Calculated properties

formula  space group  system  method  remark  result  measured
orthorhombic yttrium fluoride  -  Cu interstitial migration, q = +2, unpaired electrons: 1  RPA+ on HSE06's orbitals  this method missed its lab check  diffusion barrier along [0 1 0] 1.82 eV  -
BaAu2O4  I41/a  (110) surface, ending in half a plane of Au over O, from the bulk band edges  r2SCAN meta-GGA  -  ionization potential 5.43 eV  -
(01-12)-oriented BiGaF6 surface  #148  F-terminated, with 2 F beneath  r2SCAN meta-GGA  -  outward displacement of the outermost F atoms relative to the slab centre -0.44 Å  -
zinc-blende GaAs  F-43m  N on As's site next to O on As's site  r2SCAN meta-GGA  the host may rearrange around N_As–O_As(-1)  metastable (0/-) level relative to the valence band maximum 0.65 eV  -
(0001)-oriented Ba4Nb2O9 surface  #176  terminated by a half layer of Ba, with 3 O beneath, from the bulk band edges  HSE06 hybrid DFT  -  ionization potential 4.15 eV  -
Na8Ga2O7  #14  O-site vacancy, site 4e at 0.04 0.65 0.61  r2SCAN with HSE06 band edges  further charges may be stable  number of unpaired electrons in the +2 charge state 0.00; number of unpaired electrons in the +1 charge state 1; number of unpaired electrons in the 0 charge state 0.00  -
titanite-type CaAlSiO4F  -  F-site vacancy, in the growth that favours it most  r2SCAN with HSE06 band edges  -  defect formation energy at the valence band maximum (q = +1) -2.34 eV; defect formation energy at the valence band maximum (q = 0) 2.03 eV; defect formation energy at the valence band maximum (q = -1) 7.21 eV  -
(112)-oriented scheelite gadolinium niobate surface  -  O-terminated, with 2 O beneath  r2SCAN meta-GGA  -  outward displacement of the outermost O atoms relative to the slab centre -0.11 Å  -
C4H6MnO6  P212121  (001) surface, ending in H (out of H3O2) over H2O2 (out of H3O2) and MnO, from the bulk band edges  HSE06 hybrid DFT  -  electron affinity 0.88 eV  -
(011)-oriented C5H10N7NaO2 surface  #2  terminated by 2 H, with HO beneath  r2SCAN+rVV10  -  filled surface-state position with respect to the VB maximum 0.13 eV; bulk CBM minus lowest unoccupied surface-state energy 0.15 eV; directionally averaged tensile surface stress 0.1 N/m  -
(001)-oriented CeRh2P2 surface  #129  terminated by a half layer of P, with Rh beneath  r2SCAN meta-GGA  -  surface energy γ 1.63 J/m2  -
zinc-blende ZnS  F-43m  neutral Zn vacancy, Zn-rich  r2SCAN meta-GGA  -  E_f (unrelaxed) 4.77 eV  -
(001)-oriented Ca3Mn2O6 surface  #139  O-terminated, with Ca beneath, from the bulk band edges  r2SCAN+U  -  electron affinity 3.24 eV  -
SRO  #20  -  r2SCAN meta-GGA  -  computed band gap 0.00 eV  SrRuO3 (Pnma): band gap = 0 eV (a metal, no gap)
yttrium scandate  #185  substitutional Mg impurity at the Y site, site 4b at 1/3 2/3 0.04  HSE06 hybrid DFT  further charges may be stable  (+/-) level relative to the valence band maximum 0.97 eV; (+/-) level's depth below the conduction band minimum 3.90 eV  -
V4O9  Pnma  -  r2SCAN meta-GGA  -  computed energy gap for the semiconducting spin direction 3.02 eV  -
Sr2Si2Se5  #14  substitutional As impurity at the Se site, site 4e at 0.09 0.08 0.94  HSE06 hybrid DFT  -  (+/-) level relative to the valence band maximum 1.04 eV; (+/-) level's depth below the conduction band minimum 1.81 eV  -
SrCaZnP2  #36  substitutional O impurity at the P site, site 4a at 0 0.42 0.8, in the growth that favours it most  r2SCAN with HSE06 band edges  further charges may be stable  defect formation energy with E_F halfway between the VBM and CBM 1.74 eV  -
ordered Hf0.5Zr0.5O2  #7  substitutional Ta impurity at the Hf site next to a substitutional Sc impurity at the Hf site, an ordered alloy  HSE06 hybrid DFT  -  pairing energy (energy cost of separating the pair) for Sc_Hf^{×} + Ta_Hf^{•} ⇌ (Sc_Hf-Ta_Hf)^{•} 0.07 eV; pairing energy (energy cost of separating the pair) for Sc_Hf′ + Ta_Hf^{•} ⇌ (Sc_Hf-Ta_Hf)^{×} 0.21 eV; pairing energy (energy cost of separating the pair) for Sc_Hf′ + Ta_Hf^{×} ⇌ (Sc_Hf-Ta_Hf)′ 0.04 eV  -
La2Mn2O3Se2  #139  neutral Se-site vacancy, Se-rich  r2SCAN meta-GGA  -  formation energy E_f 4.13 eV  -
TiSnO4  #8  neutral Ti-site vacancy, site 2a at 0.34 0 0.82, Ti-rich  r2SCAN meta-GGA  -  formation energy E_f 14.73 eV  -
(101)-oriented LuPd2Si2 surface  #139  terminated by a half layer of Lu, with Pd beneath  r2SCAN meta-GGA  -  surface energy γ 1.64 J/m2  -
Cs3Tb2DyS6  #12  Dy-on-Tb antisite defect  r2SCAN+rVV10 with HSE06 band edges  4f levels left out  (+/0) level relative to the valence band maximum 0.04 eV; (+/0) level's depth below the conduction band minimum 2.95 eV  -
LiPrO2  #14  substitutional Zr impurity at the Pr site  DD-RSH-CAM  further charges may be stable; 4f levels left out  (+/0) level relative to the valence band maximum 5.26 eV; (+/0) level's depth below the conduction band minimum 0.97 eV; (0/-) level relative to the valence band maximum 5.45 eV; (0/-) level's depth below the conduction band minimum 0.79 eV  -
ordered Cd0.5Zn0.5Se  #115  self-trapped hole polaron  r2SCAN+rVV10  no self-trapped carrier was found  trapping energy E_trap 0.00 eV  -
GeSb4S7  P21/m  self-trapped electron  r2SCAN+rVV10  no self-trapped carrier was found  trapping energy E_trap 0.00 eV  -
(0001)-oriented Mg3BiSb surface  #156  terminated by a half layer of Mg, with Bi beneath, from the bulk band edges  HSE06 hybrid DFT  -  ionization potential 3.80 eV  -
Sr3ScP3  #14  Sr self-interstitial  HSE06 hybrid DFT  further charges may be stable  (2+/+) level relative to the valence band maximum 1.82 eV; (2+/+) level's depth below the conduction band minimum 0.53 eV  -
SrCaMo2O8  I-4m2  (101) surface, ending in Sr over 2 O, from the bulk band edges  HSE06 hybrid DFT  -  electron affinity 1.52 eV  -
(010)-oriented Ca2P2S6 surface  #14  terminated by a half layer of S, with a half layer of S and CaP beneath, from the bulk band edges  r2SCAN meta-GGA  -  ionization potential 6.61 eV  -
ordered AlSb0.5As0.5  #115  As-on-Al antisite defect  r2SCAN+rVV10 with HSE06 band edges  -  zero-phonon transition energy for electron capture by the q = +1 defect 0.70 eV; Franck-Condon shift d_FC for capture of an electron by a center of charge +1 0.18 eV; ⟨ħω⟩ (e⁻ capture, initial q = +1) 27 meV; lower bound on the HR factor for electron capture at charge +1 6.6; configuration-coordinate crossing-point barrier for electron capture by the +1 charge state 0.39 eV; luminescence peak if a centre of charge +1 captures an electron radiatively 0.52 eV  -
(110)-oriented δ-germanium disulfide surface  -  S-terminated, with Ge beneath, from the bulk band edges  r2SCAN+rVV10  -  ionization potential 6.47 eV  -